Simulation summary

[MS2] ordered Na0.25Li0.75H in Pm-3m, cubic: formation energy from the elements = -0.40 eV per atom